First-principles data

* Zr-O bond breaking by F⁻(aq) in ZrO2 modeled as a Zr(OH)F2-OZr(OH)3 cluster, with 3 extra explicit water molecules and 1 M etchant, route where the new group first attaches to the metal: ωB97M-V/SMD//B3LYP-D4 (remark: this method missed its lab check; includes the metal's uptake of water; the metal may hold too few waters; forms with a further bridge, which can be much lower, were left out) ΔE_elec of the reactant complex vs. separated reactants -155.2 kJ/mol, Eel(TS1) − Eel(separated reactants) for Zr–F bond formation with H transfer -116.8 kJ/mol, electronic energy ΔE of intermediate 1 (bond unbroken, new ligand other than H₂O on the metal centre) with respect to the free reactants -202.2 kJ/mol, electronic energy of the hydrogen-transfer transition state (TS2) referenced to the infinitely separated reactants -147.3 kJ/mol, IM2 electronic energy vs. isolated reactants (non-water ligand added to metal, target bond unbroken) -206.1 kJ/mol, ΔEel of the Zr–O bond-breaking transition state TS3 vs. separated reactants -150.4 kJ/mol
* SiH2CH3 on the Ni-terminated (100) surface of δ-Ni2Si (axes b < a < c) bearing 2.9 CH2CHCH2 species per nm², periodic surface cell of 1.05 square nanometres: rev-vdW-DF2 (remark: this method missed its lab check on clean surfaces; the layer rearranges into a higher form than its reference, and a lower one may exist) E_form (ref. CH4(g), SiH4(g), H2(g)) -0.85 eV, change in adsorbate binding energy from the clean surface (positive = weakened, negative = strengthened) 0.90 eV
* ferroelectric orthorhombic (Pca2_1) Hf0.5Zr0.5O2(001) sandwiched between TaC(110) electrodes under short-circuit conditions, 8 cation planes thick, ordered alloy, rock-salt TaC strained to fit the film, abrupt single-domain model, polarization counted from cubic fluorite, at the interface that the polarization points away from: r²SCAN+rVV10 (remark: not checked against measurements; the film reconstructed here) areal number density of film Hf to electrode C contacts 3.8 per nm², minimum distance between Hf in the film and C in the electrode 2.54 Å, average contact length d_avg from hafnium in the film to carbon in the electrode 2.71 Å, areal number density of film Zr to electrode Ta contacts 11.4 per nm², minimum distance between Zr in the film and Ta in the electrode 2.97 Å, average contact length d_avg from zirconium in the film to tantalum in the electrode 3.43 Å
* α-cristobalite SiO2(101) surface with 4.9 single silanol groups/nm², reaction OH* + NH3 → NH2* + H2O (surface group's replacement), computational cell spanning 1.63 nm^2: HSE06-D3(BJ)//r²SCAN+rVV10 (remark: not checked against measurements) binding energy of the reactant to the surface (negative if bound) -0.71 eV, energy of reaction ΔEr (reactants and products both separated) 0.39 eV, energy of reaction ΔEr at the most favourable site studied (reactants and products both separated) 0.34 eV, E(adsorbed products before desorption) − E(separated reactants) -0.33 eV, desorption energy of the gas-phase product 0.72 eV